Simulation summary

r2SCAN+rVV10 gives the interface between TiAl(101) and LiAlO2(100) (γ-LiAlO2 type) (remark: this method failed a lab check: a work of adhesion's change between two substrates) an interfacial work of separation of 1.48 J/m^2, a W_adh (upper limit 2 × metal surface energy) of 1.48 J/m^2 and a Young contact angle θY of 106 deg.
r2SCAN+rVV10 predicts that orthorhombic SrBi2Ta2O9(100)/rosiaite-type PbSb2O6(10-12) has an interfacial work of separation of 1.06 J/m^2 and a dipole potential step across the interface of -2.66 eV.
r2SCAN+rVV10 predicts that P-4m2 AlInP2(100) [zincblende (110)] on Fdd2 Au2O3(110) has an interfacial work of separation of 3.30 J/m^2 and a dipole potential step across the interface of -1.71 eV.
r2SCAN+rVV10 predicts that Fm-3m Cs2TeBr6(100) on P-43m Cu3VSe4(100) has an interfacial work of separation of 0.24 J/m^2 and a dipole potential step across the interface of -1.67 eV.
r2SCAN+rVV10 gives orthorhombic ScGe2(010)/cubic Cu3TaS4(100) (remark: this method failed a lab check: work of separation) an interfacial work of separation of 1.09 J/m^2.
r2SCAN+rVV10 predicts that monoclinic SrAl4O7(001)/rock-salt PbPo(110) has an interfacial work of separation of 0.69 J/m^2 and a dipole potential step across the interface of -0.18 eV.
r2SCAN+rVV10 gives hexagonal VB2(10-12)/hexagonal Pd2Si(10-10) an interfacial work of separation of 3.49 J/m^2, a shortest interatomic distance across the interface of 2.19 Å and a contact potential difference Φ(film) − Φ(substrate) of -0.81 eV.
r2SCAN+rVV10 predicts that the interface between Au(111) and ReO3(110) (rhenium trioxide type) has an interfacial work of separation of 0.34 J/m^2, a W_adh (upper limit 2 × metal surface energy) of 0.34 J/m^2, a Young contact angle θY of 136 deg and an interfacial separation of 2.63 Å.
r2SCAN+rVV10 predicts that sulvanite-type Cu3TaTe4(100)/orthorhombic Na3AgO2(110) has an interfacial work of separation of 0.73 J/m^2 and a dipole potential step across the interface of 1.93 eV.
r2SCAN+rVV10 gives tetragonal NbAs(001)/cubic Sc2O3(100) (remark: this method failed a lab check: work of separation) an interfacial work of separation of 0.91 J/m^2.
r2SCAN+rVV10 predicts that cubic RuAl(110)/trigonal SiO2(01-11) (remark: this method failed a lab check: work of separation) has an interfacial work of separation of 1.35 J/m^2.
r2SCAN+rVV10 gives P3221 SiO2(01-11) on R-3c AlF3(10-14) an interfacial work of separation of 1.16 J/m^2 and a dipole potential step across the interface of -1.75 eV.
r2SCAN+rVV10 gives Ia-3 In2O3(100) on I4/mmm Rb2CaH4(001) an interfacial work of separation of 1.13 J/m^2 and a dipole potential step across the interface of 2.72 eV.
r2SCAN+rVV10 gives tetragonal NbAs(001)/cubic TiNiSn(110) (remark: this method failed a lab check: work of separation) an interfacial work of separation of 1.95 J/m^2.
r2SCAN+rVV10 gives SiO2(101) (I-42d)/foordite SnNb2O6(001) an interfacial work of separation of 1.54 J/m^2 and a dipole potential step across the interface of -0.15 eV.
r2SCAN+rVV10 gives Pnma LaInO3(110) on P3121 GeO2(10-10) an interfacial work of separation of 1.62 J/m^2, a shortest interatomic distance across the interface of 1.79 Å and a dipole potential step across the interface of -1.42 eV.